With ωB97M-V//ωB97X-D3(BJ), we obtain for the gas-phase abstraction IrCl3 + CH3 → IrCl2 + CH3Cl an Eckart tunnelling factor κ at 100 °C for the highest TS of 1.1, an Eckart tunnelling factor κ at 200 °C for the highest TS of 1, an Eckart tunnelling factor κ at 300 °C for the highest TS of 1 and an Eckart tunnelling factor κ at 400 °C for the highest TS of 1.
With rev-vdW-DF2, we obtain for Sn-doped stepped Rh(211) (one dopant atom on the Rh site 0.7 Å below the surface) (remark: this method missed its lab check on pure metals) a Sn-for-Rh substitution energy vs. α-Sn(s) and Rh(s) of -2.04 eV and a segregation energy E_seg with respect to the same type of site at a depth of 4.5 Å (negative if this site is favoured) of -1.69 eV.
Calculations on HBr-adsorbed a-InGaZnO4 (6.0 HBr/nm², initially bare surface) (cell area 1.16 nm²) with HSE06//r2SCAN+rVV10 (remark: a rebuilt layer, which a real surface needn't reach; one patch of a glass that a learned potential made) yield a VBM of the upper half of the slab vs. vacuum of -7.69 eV and a LUMO level of the upper half of the slab relative to vacuum of -5.67 eV.
With r2SCAN with HSE06 band edges, we obtain for Ti on Si's site in 4H-SiC in P63mc (on the 2a site with 4 C neighbours at a mean 1.88 Å) (remark: this method missed its lab check) an only stable charge state of 0.00 e.
Calculations on Ia-3 In2O3 containing 1.9×10²¹ Sn atoms/cm³ in place of 6.25% of the In atoms (periodically repeated neutral dopants, site with 6 O neighbors and point symmetry -3, r2SCAN lattice constants of the pristine host, no SOC) with r2SCAN (remark: the same calculation in HSE06 missed its lab check; another form is close in energy, and other methods may prefer it) yield a calculated energy gap change due to doping, between the band edges of host character of -0.081 eV.
Calculations on a neutral Nb vacancy defect in hexagonal niobium nitride in P-6m2 (chemical-potential range limited by precipitation of the pure elements or by vacancies forming spontaneously, without other compounds as competing phases) with r2SCAN (remark: not checked against measurements) yield a formation energy under Nb-rich conditions of 3.69 eV and a formation energy under N-rich conditions of 1.03 eV.
With r2SCAN+rVV10, we obtain for initially bare Si0.5Ge0.5(100), with buckled dimers (p(2×2)), after adsorbing 8.2 Br per nm² (cell area 1.23 nm²) (remark: a rebuilt layer, which a real surface needn't reach; one random arrangement of the alloy; this method missed its lab check on level shifts) a VBM of the upper half of the slab vs. vacuum of -5.79 eV and a LUMO level of the upper half of the slab relative to vacuum of -4.85 eV.
Calculations on an adsorbate layer of CH on Al3Ta(110) with Al termination (A = 1.4 nm²) with RPBE//rev-vdW-DF2 (remark: not checked against measurements) yield an E_form per adsorbate (mean, 0.7 nm⁻², reference states CH4(g), H2(g)) of 1.81 eV, an E_form per adsorbate (mean, 2.2 nm⁻², reference states CH4(g), H2(g)) of 1.76 eV, an E_form per adsorbate (mean, 4.3 nm⁻², reference states CH4(g), H2(g)) of 1.89 eV and an E_form per adsorbate (mean, 6.5 nm⁻², reference states CH4(g), H2(g)) of 2.01 eV.
Calculations on an O atom (bonded to 2 In and 1 Ga; 2.85 Å from the defect) at an O vacancy holding one H (charge +1; as H on metal; the missing O was bonded to 1 In, 1 Ga and 1 Zn; nearest metals Ga at 2.0 Å, Zn at 2.0 Å, In at 2.2 Å, In at 3.2 Å and In at 3.3 Å) in amorphous In-Ga-Zn oxide (In:Ga:Zn = 4:2:3) with r2SCAN (remark: such values missed their lab check; a learned potential made the glass; includes a lasting rearrangement of the glass) yield an oxygen-17 quadrupolar coupling C_Q of 5.35 MHz and a quadrupolar asymmetry of 0.38.
With HSE06 on r2SCAN geometries, we obtain for a Ga atom (neighbours O at 1.85, 1.86, 1.90 and 1.92 Å; H at 2.06 Å; nearest metal Ga at 3.00 Å; 2.06 Å from the defect) at an O vacancy holding two H (charge +1; as two H on metals; the missing O was bonded to 1 In and 3 Ga; nearest metals Ga at 2.1 Å, Ga at 2.3 Å, In at 2.3 Å, Ga at 2.9 Å and In at 3.6 Å) in amorphous In-Ga mixed oxide with a molar In-to-Ga ratio of 1:5 (remark: a learned potential made the glass; the structure isn't a minimum in HSE06; this form is never the stable one in HSE06) an atomic s spin population ρ_s in the PAW sphere of -0.006 electrons, an on-site p spin magnetisation within the PAW radius of 0.004 electrons and a d-projected spin population within the atomic PAW sphere of 0.016 electrons.
Calculations on the gas-phase reaction Si(OEt)4 + NH3 → Si(NH2)(OEt)3 + EtOH with CCSD(T)//PBE0-D3(BJ) (remark: not checked against measurements) yield a reaction enthalpy ΔH_r at T = 298 K of 53.8 kJ mol⁻¹.
Calculations on an isolated pair of neutral Xe and Pb atoms (lowest electronic state found, relative to the separate atoms) with scalar-relativistic ωB97M-V (remark: not checked against measurements; lacks spin-orbit coupling, which matters here) yield an interatomic potential energy U(r) at r = 3.25 Å of -0.082 eV.
With r2SCAN ΔSCF on HSE06 geometries, we obtain for a Si atom (bonded to 2 O at 1.62 to 1.65 Å, 1 Si at 2.37 Å and 1 Ge at 2.46 Å; 1.0 Å into the Si0.25Ge0.75 from the interface) in a stack of SiO2/Si0.25Ge0.75(001) stack (unstrained substrate) (remark: atoms' shifts narrowly missed their lab check; one small model of the interface; the alloy is an ordered stand-in; the frozen core made Si's shifts 12% too large in test molecules) a Si 2p BE shift (reference: mean peak position inside the Si0.25Ge0.75) of 1.92 eV.
With optB88-vdW//rev-vdW-DF2, we obtain for the reaction H2O* + O* → 2 OH* on Si-terminated tetragonal MoSi2(112) precovered with 14.5 O per nm² (A = 1.24 nm²) (remark: the same calculation in rev-vdW-DF2 missed its lab check on clean surfaces' barriers; the layer has a lower arrangement that the search missed; the surface itself rearranges; the layer rearranges into a lower form than its reference; may include a further rebuilding of the surface) a ΔΔE_TS (covered − clean, each vs. gas phase) of -0.42 eV.
Calculations on the gas-phase reaction SiCl2(SMe2) → SiCl2 + Me2S with r2SCAN-D4//PBE0-D3(BJ) (remark: not checked against measurements) yield a bond dissociation enthalpy, ΔH_298 of 82.5 kJ mol⁻¹.
With PBEsol, we obtain for wurtzite ZnO with Cd on 25% of the cation sites ((0001) film at +2% biaxial strain, one quasi-random Zn36Cd12O48 cell, single domain) (remark: not checked against measurements; the gap is narrow, which makes responses unsure) an elastic stiffness C11 of 176 GPa, an elastic stiffness C12 of 108 GPa, an elastic stiffness C13 of 98 GPa, an elastic stiffness C33 of 147 GPa and an elastic stiffness C44 of 34 GPa.
Calculations on the gas-phase dissociation Ir(cod)⁺ → Ir⁺ + cod (cod: 1,5-cyclooctadiene) with ωB97M-V//ωB97X-D3(BJ) (remark: not checked against measurements; far from the other functionals; includes a large, rough spin-orbit shift; a ground state's spin is unsure) yield a fragmentation energy at 0 K of 6.00 eV.
Calculations on the oxidation of the Ge–Si bond in Ge(OSiH3)3-SiH3 (a cluster model of SiGe beneath its native oxide) by HO2⁻ in aqueous solution (3 extra explicit H2O, [etchant] = 1 M, multistep oxidation pathway) with ωB97M-V/SMD//B3LYP-D4 (remark: this method missed its lab check; another path, with a much lower barrier, may be taken instead; ωB97M-V's barriers for Ge and SiGe are far above those from measured etch rates) yield an overall free-energy barrier ΔG‡ (25 °C, largest climb from the reactants or any earlier minimum) of 51.7 kJ mol⁻¹ and a log10(k_Eyring/s⁻¹) per bond at 25 °C with 1 mol/L etchant of 3.7.
With transition-state theory on r2SCAN+rVV10, we obtain for the reaction O-H* + SiH(NMe2)3 → O-Si(NMe2)3* + H2 (first ligand exchange) on amorphous SiO2 surface with 4.1 OH groups per square nanometer (simulation cell of area 1.45 nm²) (remark: this method missed its lab check on barriers; one patch of a glass that a learned potential made) a base-10 logarithm of the forward reaction rate constant (s⁻¹) from the adsorbed complex at 100 °C of -9.1, a base-10 logarithm of the forward reaction rate constant (s⁻¹) from the adsorbed complex at 200 °C of -4.3, a base-10 logarithm of the forward reaction rate constant (s⁻¹) from the adsorbed complex at 300 °C of -1.2 and a base-10 logarithm of the forward reaction rate constant (s⁻¹) from the adsorbed complex at 400 °C of 1.0.
Calculations on the reaction [C4H9O]* + Ru(tmm)(CO)3 → [C4H9O]Ru(tmm)(CO)2* + CO (Ru(tmm)(CO)3 = tricarbonyl(trimethylenemethane)ruthenium) at a full inhibitor layer of butanal (bound by butanal + H* → C4H9O*; 3.0 per nm²) on hydroxylated m-ZrO2(-111) slab carrying 4.5 bridging OH per nm² (1.33 nm² periodic slab, gas held at 10 Pa) with transition-state theory on ωB97M-V//r2SCAN+rVV10 (remark: not checked against measurements; an unconfirmed saddle; with estimated vibrations) yield an Arrhenius activation energy of the reaction from the adsorbed state at 250 °C of 1.79 eV, a log10[k(250 °C)/s⁻¹] for the adsorbed precursor state reacting of -4.1, a log10(k_−1/s⁻¹) for the reverse step at 250 °C of 12.5 and a log10 of the reaction probability per impingement at T = 250 °C of -16.2.
With rev-vdW-DF2, we obtain for the CH3CH2C adsorbate on a Sc/Si-terminated ScSi(010) slab (bulk axes c < a < b) (remark: the program warned about an electronic state) a net atoms-in-molecules (AIM) charge of the adsorbate of -1.72 e, an adsorbate-induced work function change, one adsorbate per 1.16 nm² of 0.01 eV and an upper end of the adsorbate's harmonic vibrational spectrum of 2994 1/cm.
Calculations on gaseous RuHCl3⁻ (doublet, anion of: trichlorohydridoruthenium) with ωB97X-D3(BJ) (remark: a ground state's spin is unsure) yield a lowest Hirshfeld atomic spin density among the Cl atoms of 0.06 and a maximum Hirshfeld N_α − N_β on one Cl atom of 0.07.
With ωB97M-V/SMD//B3LYP-D4 with 12 explicit outer waters, we obtain for the monocation [Ru(NH3)4(OH)(H2O)]⁺ in water solution (six-coordinate octahedral, total spin 0) a total outer-water charge (IAO) of -0.04 e.
Calculations on the reaction CCHCHC* → CHCHC* + C* on Si-terminated C54-TiSi2(111) with optB88-vdW//rev-vdW-DF2 (remark: the same calculation in rev-vdW-DF2 missed its lab check; the surface itself rearranges; a much lower path may exist) yield an activation energy from the adsorbed reactant of 1.19 eV.